Calculated properties

clean m-HfO₂(1̄11), C atom (in C3H9Si; bonded to 3 H and Si; one of 3 alike) of reacted SiMe3F (split into C3H9Si (on O) and F (on Hf)), surface coverage 0.76 nm⁻²; r2SCAN ΔSCF on r2SCAN+rVV10 geometries (remark: not checked against measurements; other products may be lower); core-level C 1s binding-energy shift (relative to C bonded to 3 H and Si in gaseous SiMe3F) -0.85 eV; initial-state part of the C 1s shift (relative to C bonded to 3 H and Si in gaseous SiMe3F) 0.46 eV; final-state (screening) part of the C 1s shift (relative to C bonded to 3 H and Si in gaseous SiMe3F) -1.31 eV
Si(100)-(2×1):F with F–Si–Si–F dimers, C atom (in C6H16NSi; bonded to H, N and 2 C; one of 2 alike) of reacted SiH3(NiPr2) (split into C6H16FNSi (with F from the slab, with no bond to the surface) and H (on Si)), surface coverage 0.85 nm⁻²; PBEsol ΔSCF on r2SCAN+rVV10 geometries (remark: not checked against measurements; other products may be lower); core-level C 1s binding-energy shift (relative to C bonded to H, N and 2 C in gaseous SiH3(NiPr2)) -0.09 eV
hydroxylated bixbyite In₂O₃(111) substrate with 3.4 × 10¹⁴ bridging OH groups/cm², C atom (in C12H33HfN4; bonded to 3 H and C; one of 4 alike) of reacted Hf(NEtMe)4 (turned into C12H33HfN4 (with H from the slab, on O)), surface coverage 0.56 nm⁻²; HSE06 ΔSCF on r2SCAN+rVV10 geometries (remark: not checked against measurements; other products may be lower); shift in C 1s binding energy from that of C bonded to 3 H and another C in tetrakis(ethylmethylamino)hafnium vapour -0.67 eV
hydroxylated m-ZrO₂(1̄11) at a bridging OH coverage of 4.5 nm⁻², C atom (bonded to H, 2 C and Pt, and to Zr of the surface) of intact adsorbed Pt(MeCp)Me3, surface coverage 0.75 nm⁻²; PBEsol ΔSCF on r2SCAN+rVV10 geometries (remark: not checked against measurements); core-level C 1s binding-energy shift (relative to C bonded to H, 2 C and Pt in gaseous Pt(MeCp)Me3, 1.41, 1.43 and 2.33 Å from its heavy neighbours) -1.11 eV
hydroxylated wurtzite ZnO(0001), with 5.6 bridging OH per nm², C atom (bonded to 3 H and N; C-N 1.45 Å; one of 4 alike) of intact adsorbed HfCp(NMe2)3, coverage 0.92 per nm²; PBEsol ΔSCF on r2SCAN+rVV10 geometries (remark: not checked against measurements; the slab has an unscreened polarization field; partly dissociated, with a bond stretched by over 18%; a bond of the surface opens); BE(C 1s) − BE(C 1s of C bound to 3 H and one N in gas-phase HfCp(NMe2)3) -2.73 eV
OH-terminated α-cristobalite SiO₂(101) bearing 4.9 single Si–OH groups per square nanometer, C atom (in C6H13O3V; bonded to 3 H and C; C-C 1.52 Å; one of 2 alike) of the adsorbed product of the step O-VO(OiPr)2* + H → O-VO(OiPr)(OCMe2)* + H2 (earlier: VO(OiPr)3 binds at O-H and loses OiPr as iPrOH), surface coverage 0.61 nm⁻²; PBEsol ΔSCF on r2SCAN+rVV10 geometries (remark: not checked against measurements; the product may have lower forms); core-level C 1s binding-energy shift (relative to C bonded to 3 H and C in gaseous VO(OiPr)3) -0.55 eV
pristine aluminum (111) substrate, C atom (bonded to H and 2 O, and to Al of the surface) of intact adsorbed HCOOH, surface coverage 0.91 nm⁻²; PBEsol ΔSCF on r2SCAN+rVV10 geometries (remark: not checked against measurements); ΔBE(C 1s) vs. C bonded to H and 2 O in HCOOH(g) (adsorbate-free surface work function added) -4.98 eV
SiO₂ on the basal planes of 4H-SiC, C atom (bonded to 1 C at 1.47 Å and 3 Si at 1.70 to 1.97 Å; bonded to the added C; 5.5 Å into the 4H-SiC from the interface at the Si face (0001) of 4H-SiC) at interstitial C (charge -2; 6.6 Å into the 4H-SiC from the interface at the Si face (0001) of 4H-SiC) in a stack; r2SCAN ΔSCF on HSE06 geometries (remark: atoms' shifts narrowly missed their lab check; one small model of the interface); EB(C 1s, with defect) − EB(C 1s, same atom without defect) -2.58 eV
hydroxyl-covered (0001) face of alpha-Al₂O₃ bearing 15.3 bridged OH groups per square nanometre, C atom (bonded to 3 H and N; one of 6 alike) of intact adsorbed Ta(NtBu)(NMe2)3, surface coverage 0.73 nm⁻²; r2SCAN ΔSCF on r2SCAN+rVV10 geometries (remark: not checked against measurements); core-level C 1s binding-energy shift (relative to C bonded to 3 H and N in gaseous Ta(NtBu)(NMe2)3, a mean over 6 such atoms) -1.22 eV; initial-state part of the C 1s shift (relative to C bonded to 3 H and N in gaseous Ta(NtBu)(NMe2)3, a mean over 6 such atoms) -0.32 eV; final-state (screening) part of the C 1s shift (relative to C bonded to 3 H and N in gaseous Ta(NtBu)(NMe2)3, a mean over 6 such atoms) -0.90 eV
bare Mo(110), C atom (bonded to H and 2 C, and to 3 Mo of the surface) of intact adsorbed HfCp2Me2, coverage 0.89 per nm²; PBEsol ΔSCF on r2SCAN+rVV10 geometries (remark: not checked against measurements; partly dissociated, with a bond stretched by over 18%; at best metastable, as a reacted form is lower); core-level C 1s binding-energy shift (relative to C bonded to H, 2 C and Hf in gaseous HfCp2Me2, after adding the adsorbate-free surface's work function) -0.48 eV
Ru(0001) with 1 ML of H in fcc sites, C atom (in C12H33HfN4, which has no bond to the surface; bonded to 2 H, N and C; C-N 1.50 Å, C-C 1.51 Å; one of 3 alike) of reacted Hf(NEtMe)4 (turned into C12H33HfN4 (with H from the slab, with no bond to the surface)), surface coverage 0.63 nm⁻²; r2SCAN ΔSCF on r2SCAN+rVV10 geometries (remark: not checked against measurements; other products may be lower; the hole is probably overscreened in this small cell); core-level C 1s binding-energy shift (relative to C bonded to 2 H, N and C in gaseous Hf(NEtMe)4, after adding the adsorbate-free surface's work function) 0.86 eV; final-state (screening) part of the C 1s shift (relative to C bonded to 2 H, N and C in gaseous Hf(NEtMe)4, after adding the adsorbate-free surface's work function) -1.44 eV
pristine copper (111) substrate, C atom (bonded to 2 H, O and C; one of 4 alike) of intact adsorbed Si(OEt)4, surface coverage 0.67 nm⁻²; r2SCAN ΔSCF on r2SCAN+rVV10 geometries (remark: not checked against measurements); core-level C 1s binding-energy shift (relative to C bonded to 2 H, O and C in gaseous Si(OEt)4, after adding the adsorbate-free surface's work function) -0.43 eV; initial-state part of the C 1s shift (relative to C bonded to 2 H, O and C in gaseous Si(OEt)4, after adding the adsorbate-free surface's work function) 1.63 eV; final-state (screening) part of the C 1s shift (relative to C bonded to 2 H, O and C in gaseous Si(OEt)4, after adding the adsorbate-free surface's work function) -2.06 eV
bare Cu₂O (111) substrate, C atom (in C5HF6O2; bonded to O and 2 C; one of 2 alike) of reacted hexafluoroacetylacetone (enol) (split into C5HF6O2 (on Cu) and H (on O)), surface coverage 0.81 nm⁻²; PBEsol ΔSCF on r2SCAN+rVV10 geometries (remark: not checked against measurements; another termination may be more stable; the surface is metastable, as it has a lower form; includes a rearrangement of the slab; other products may be lower; less sure, as electrons probably drifted into a level that the hole pulls down); core-level C 1s binding-energy shift (relative to C bonded to O and 2 C in gaseous Hhfac, a mean over 2 such atoms) -2.97 eV
AlN(0001), with OH on three in four of the top Al atoms and H2O on the rest, C atom (bonded to 3 H and N; one of 8 alike) of intact adsorbed Hf(NMe2)4, coverage 1.00 per nm²; PBEsol ΔSCF on r2SCAN+rVV10 geometries (remark: not checked against measurements; the slab has an unscreened polarization field; the surface is metastable, as it has a lower form; at best metastable, as a reacted form is lower); core-level C 1s binding-energy shift relative to C bonded to 3 H and N in gaseous Hf(NMe2)4, a mean over 8 such atoms -0.66 eV
Si₀.₅Ge₀.₅(100)-(2×1) with the dangling bond of every dimer atom saturated by one H, C atom (in C4H12NSi; bonded to 2 H, N and C; one of 2 alike) of the adsorbed product of the step Si-H* + SiH2(NEt2)2 → Si-SiH2(NEt2)* + HNEt2, surface coverage 0.82 nm⁻²; PBEsol ΔSCF on r2SCAN+rVV10 geometries (remark: not checked against measurements; one random arrangement of the alloy; the product may have lower forms); C 1s core-electron binding-energy shift referenced to the C with 2 H, N and C neighbours in gas-phase bis(diethylamino)silane -0.70 eV
clean Ge(100)-p(2×2) surface with asymmetric dimers, C atom (bonded to 3 H and N; one of 8 alike) of intact adsorbed Zr(NMe2)4, surface coverage 0.78 nm⁻²; r2SCAN ΔSCF on r2SCAN+rVV10 geometries (remark: not checked against measurements); carbon 1s core-level binding-energy shift relative to gas-phase TDMAZ C bonded to 3 H and N, averaged over 8 atoms -0.37 eV; initial-state part of the C 1s shift (relative to C bonded to 3 H and N in gaseous Zr(NMe2)4, a mean over 8 such atoms) 1.36 eV; screening part of the C 1s XPS binding-energy shift relative to C bonded to 3 H and one N in gas-phase TDMAZ, averaged over 8 such atoms -1.73 eV